Crystal, Symmetry, System, Theory, Nearest-neighbor distance averaged over all atoms [Å], Distance between the top and bottom atomic planes of the slab [Å], Minimum interatomic distance [Å]
Hf3Ti2TaN6, C2/m, "(010) surface, 4.7 Å film", DFT-r2SCAN, 2.124, 3.042, 2.065
Zr3PtNi2Zn3, P-62m, "(10-10) surface, 18.0 Å film", DFT-r2SCAN, 2.574, 16.50, 2.479
CaSc4Ga5, "P4/mmm, no. 123", "(110) face, 7.1 Å thick film", DFT-r2SCAN, 2.889, 5.609, 2.818
TaNbVW, "F-43m, no. 216", "(110) face, 9.0 Å thick film", DFT-r2SCAN, 2.674, 6.674, 2.652
Au4Cu5Zn, "C2/m, no. 12", "(100) face, 13.4 Å thick film", DFT-r2SCAN, 2.594, 11.95, 2.513
Ta5Co, "Cmmm, no. 65", "(010) face, 13.3 Å thick film", DFT-r2SCAN, 2.658, 11.09, 2.514
KGdPdO3, "C2/m, no. 12", "(100) face, 18.8 Å thick film", DFT-PBEsol, 2.157, 16.71, 1.955
Ta5Pd, "Cmmm, no. 65", "(010) face, 6.7 Å thick film", DFT-r2SCAN, 2.753, 4.460, 2.729